Calculated properties

- reaction Mo(CH2CHCH2)Cp(CO)2* → Mo(cyclo[CCHCHCHCH])(CH2CHCH2)(CO)2* + H* on Mo(110) precovered with 1.7 (Cp) per nm², 1.75 nm² of surface per periodic cell: harmonic transition-state theory on RPBE//rev-vdW-DF2 (remark: an adsorbed state may be short-lived; may be too fast, as any rise to the separated fragments isn't counted) log10(k1/s⁻¹), forward step, T = 200 °C -4.1, log10(k1/s⁻¹), forward step, T = 300 °C -1.2, log10(k1/s⁻¹), forward step, T = 400 °C 0.9
- RuHOF3(a) → RuOF3(a) + H(a) on the Ru(0001) facet: harmonic transition-state theory on optB88-vdW//rev-vdW-DF2 (remark: the same calculation in rev-vdW-DF2 missed its lab check on barriers; further bonds break past the saddle) log10(k1/s⁻¹), forward step, T = 200 °C 9.2, log10(k1/s⁻¹), forward step, T = 300 °C 10.0, log10(k1/s⁻¹), forward step, T = 400 °C 10.5, log10 of the reverse rate coefficient in s⁻¹ per surface site at 300 °C, for unit coverages of the reacting species 6.0
- reaction RhCp(CO)2* → Rh(CO)2* + (Cp)* on Rh(111) precovered with 1.3 (Cp) per nm², 1.57 nm² of surface per periodic cell: harmonic transition-state theory on r2SCAN+rVV10//rev-vdW-DF2 (remark: the same calculation in rev-vdW-DF2 missed its lab check on clean surfaces' barriers; it may split as it lands; DFT didn't follow the whole path; the slab's lower magnetic state isn't used; may be too fast, as any rise to the separated fragments isn't counted) log10(k1/s⁻¹), forward step, T = 200 °C 7.5, log10(k1/s⁻¹), forward step, T = 300 °C 8.4, log10(k1/s⁻¹), forward step, T = 400 °C 9.0
- *MoO(NH2)Cl2 + *H → *MoO(NH2)Cl + *HCl over Mo/N-terminated β-phase Mo2N(001): harmonic transition-state theory on optB88-vdW//rev-vdW-DF2 (remark: the same calculation in rev-vdW-DF2 missed its lab check on barriers; the program warned about an electronic state; only an estimate, as no saddle converged) log10 of the forward rate constant in site⁻¹ s⁻¹ at 200 °C and unit coverages -13.4, log10 of the forward rate constant in site⁻¹ s⁻¹ at 300 °C and unit coverages -8.5, log10 of the forward rate constant in site⁻¹ s⁻¹ at 400 °C and unit coverages -5.0, log10 of the reverse rate coefficient in s⁻¹ per surface site at 300 °C, for unit coverages of the reacting species 9.6
- loss of the I ligand (Al(acac)I* → Al(acac)* + I*) over Al/Sc-terminated Al3Sc(111), acac: acetylacetonate: harmonic transition-state theory on rev-vdW-DF2 (remark: this method missed its lab check on barriers) log10(k1/s⁻¹), forward step, T = 200 °C 10.1, log10(k1/s⁻¹), forward step, T = 300 °C 10.8, log10(k1/s⁻¹), forward step, T = 400 °C 11.2, log10 of the reverse rate coefficient in s⁻¹ per surface site at 300 °C, for unit coverages of the reacting species 10.7
- reaction Ni(CH2CHCH2)(Cp)* + O* → Ni(cyclo[CCHCHCHCH])(CH2CHCH2)* + OH* on Ni(111): harmonic transition-state theory on RPBE//rev-vdW-DF2 (remark: a lower minimum lies just before the saddle) log10 of the forward rate constant in site⁻¹ s⁻¹ at 200 °C and unit coverages 3.7, log10 of the forward rate constant in site⁻¹ s⁻¹ at 300 °C and unit coverages 5.3, log10 of the forward rate constant in site⁻¹ s⁻¹ at 400 °C and unit coverages 6.5
- the reaction Al(CH3)I2* → Al(CH3)I* + I* on Cu(111): harmonic transition-state theory on rev-vdW-DF2 (remark: this method missed its lab check on barriers) log10(k1/s⁻¹), forward step, T = 200 °C 12.1, log10(k1/s⁻¹), forward step, T = 300 °C 12.1, log10(k1/s⁻¹), forward step, T = 400 °C 12.2, log10 of the reactive sticking probability at 300 °C 0.0
- SiCl2OCH(CH2N(CH3)2)(CH3)_ad → dmap_ad + SiCl2_ad at the (111) surface of NiSi2 (Si-terminated), dmap: 1-dimethylamino-2-propoxide: harmonic transition-state theory on optB88-vdW//rev-vdW-DF2 (remark: the same calculation in rev-vdW-DF2 missed its lab check on barriers) log10(k1/s⁻¹), forward step, T = 200 °C 5.5, log10(k1/s⁻¹), forward step, T = 300 °C 6.7, log10(k1/s⁻¹), forward step, T = 400 °C 7.6, log10 of the reverse rate coefficient in s⁻¹ per surface site at 300 °C, for unit coverages of the reacting species 8.6